With r²SCAN+rVV10, we obtain for the reaction Ru(cymene)(chd·H)* + H2 → RuH(cymene)(chd·H)* + H* (with that H on an atom that held the fragment, and then RuC16H24 leaves to the gas) on Ru(cymene)(chd)-dosed a-TiO2, 4.1 OH/nm², i.e. O-H* + Ru(cymene)(chd) → O-Ru(cymene)(chd·H)* (surface cell area 1.46 nm²) (remark: not checked against measurements; a lower path may exist; one patch of a glass that a learned potential made) an activation barrier relative to the adsorbed state of 1.19 eV and an apparent barrier (transition state vs. separated reactants) of 1.11 eV.
Calculations on the reaction Cl* + MoO2Cl2 → MoO2Cl3* (bound by one of its O in the place of that Cl) on Cu(100), with half a layer of Cl in fourfold hollows (c(2×2)) (1.01 nm² cell) with RPBE//r²SCAN+rVV10 (remark: r2SCAN+rVV10 missed its lab check on barriers; a higher saddle may lie on the way; the saddle may be that of another motion) yield an activation barrier relative to the adsorbed state of 1.45 eV and an apparent barrier (transition state vs. separated reactants) of 1.74 eV.
With rev-vdW-DF2//r²SCAN+rVV10, we obtain for the reaction [C6H6N]* + HfCp2Me2 → Me* + [C6H6N]Hf(C5H5)2Me* (HfCp2Me2 = bis(cyclopentadienyl)dimethylhafnium) at a full inhibitor layer of aniline (bound by aniline → C6H6N* + ½ H2; 2.7 per nm²) on clean W(110) surface (surface cell area 1.48 nm²) (remark: not checked against measurements; from a constrained structure, not a true saddle; its electronic state is in doubt) an activation barrier relative to the adsorbed state of 0.20 eV.
Calculations on the reaction Si-H* + Ru(dmbd)(CO)3 → Si-Ru(CO)3(dmbd·H)* (Ru(dmbd)(CO)3 = tricarbonyl(2,3-dimethylbutadiene)ruthenium) on Si(110) covered by a monolayer of hydrogen (one atom bound to each uppermost Si) (surface cell area 1.25 nm²) with r²SCAN+rVV10 (remark: this method missed its lab check on barriers) yield an activation barrier relative to the adsorbed state of 1.53 eV and an apparent barrier (transition state vs. separated reactants) of 1.07 eV.